half-Heusler TaFeSb
functional: DFT-r2SCAN
maximum Pockels coefficient r_max: 2.05 pm/V
max. electro-optic FOM (n³r): 175 pm/V
maximum n³r/ε with ε along the applied field: 5.13 pm/V
refractive index: 4.406

magnesium zinc oxide MgZn2O3 (Cc, no. 9), hole transport
functional: HSE06 with spin–orbit coupling
maximum PF/τ at 300 K: 24 ×10¹⁰ W/(m K² s)
maximum PF/τ at 600 K: 52 ×10¹⁰ W/(m K² s)
maximum PF/τ at 900 K: 68 ×10¹⁰ W/(m K² s)

Cs2TeO4 (cesium tellurate) (Pnma, no. 62)
functional: DFT-r2SCAN
remark: has imaginary modes; without LO-TO splitting
highest optical phonon frequency at Γ: 810 cm-1

zinc tin sulfide Zn2SnS4 (I-42m, no. 121)
functional: DFT-r2SCAN
remark: signs depend on the cell's orientation
piezoelectric constant d14: -3.6 pC/N
piezoelectric constant d36: -6.5 pC/N